DFT results

TiCr$_{2}$S$_{6}$ [C2/m] (uniaxial [010] strain of -0.75%) was studied in HSE, where its net spin moment equals 0.50 μB/atom.
BaSrZrTaO6 [P42/mmc] was studied in LDA (remark: doubtful: it includes the strain energy of another functional's geometry), where its E$_{f}$ equals -3.68 eV/atom.
Within HSE, MoP$_{2}$ (molybdenum diphosphide) [Cmc2$_{1}$] (uniaxial [100] strain of +1.5%) is found to have a N(E) within ~0.2 eV of E$_{F}$ of 0.126 states/eV per atom, a strain energy of 3.168 meV atom⁻¹ and an applied uniaxial stress (σ > 0 for tension) of 4.537 GPa.
YCrFeCoC [Pmmm] was studied in GGA-PBEsol, where its a-axis lattice constant equals 3.888 Å, its lattice constant b equals 3.892 Å, its lattice constant c equals 3.969 Å, its density equals 7.402 g cm⁻³, its average nearest-neighbor distance equals 2.114 Å and its shortest C–neighbor distance in the first coordination shell equals 1.944 Å.
Within evGW@r2SCAN, Li$_{2}$SrSnSe$_{4}$ [I$\bar{4}$2m] is found to have a theoretical energy gap of 3.63 eV.
MoPt2Se5Te [Cm] was studied in BEEF-vdW (remark: doubtful: it includes the strain energy of another functional's geometry), where its E$_{f}$ equals -0.25 eV/atom.
Within r²SCAN, Be$_{3}$CdZn$_{3}$S$_{7}$ [R3m] is found to have a V/N of 18.1 Å^3/atom.
L12 Pt$_{3}$Ge [Pm$\bar{3}$m] was studied in r²SCAN, where its K$_{0}$ equals 229 GPa.
Within GGA-PBEsol, Ti$_{4}$CoAu$_{8}$Al$_{3}$ [P4/mmm] (at p = 8 GPa) is found to have a V/N of 15.2 Å^3/atom.
Nb3GeO6 [P6322] (+0.8% biaxial strain in the (0001) plane) was studied in r²SCAN, where its relative change in the (0001) interplanar spacing equals -0.276 %.
tetragonal perovskite strontium stannate was studied in rMS-RPBEl, where its median optical transition energy E$_{med}$ equals 9.106 eV.
Within GGA-PBEsol, Co4NiCu5 [P3m1] is found to have a N(E) within ~0.2 eV of E$_{F}$ of 0.789 states/eV per atom, a spin polarisation of the electronic states near the Fermi level of -56.44 % and a maximum local spin moment of 1.669 Bohr magnetons.
Within OFR2, Ba2Fe2OSe2H2 [I4/mmm] is found to have a N(E) within ~0.2 eV of E$_{F}$ of 0.337 states/eV per atom, a spin polarisation of the electronic states near the Fermi level of -59.31 % and a maximum local spin moment of 3.456 Bohr magnetons.
Within HSE, SnC [R3m] is found to have a V/N of 15.9 Å^3/atom.
Within r²SCAN, HfWTi$_{2}$Si$_{4}$ [Pmm2] is found to have a K$_{0}$ of 155 GPa.
Within GGA-PBEsol, Ba$_{3}$SrFe$_{2}$S$_{9}$ [P3m1] (remark: not the ground state) is found to have a density of 4.251 g cm⁻³, an average nearest-neighbor distance of 2.466 Å, an a-axis lattice constant of 6.511 Å, a lattice constant c of 9.576 Å and an average distance from the S site to its first coordination shell of 2.298 Å.